{"compound": "monoclinic HfO₂", "system": "Al-for-Hf substitution next to the Cu interstitial, charge -1, spin 1/2, about C1 symmetry, nucleus: Cu with 2 O at 1.92 to 1.95 Å, 1 Al at 2.53 Å and 3 Hf at 2.60 to 2.84 Å, part of the defect and with the most spin", "method": "DD-PBE0 on HSE06 geometries", "remark": "transition-metal guests' couplings missed their lab check; this charge is never the stable one", "isotropic ⁶³Cu hyperfine coupling a [MHz]": 1794, "axial ⁶³Cu hyperfine coupling b (A∥ = a + 2b) [MHz]": 51.1}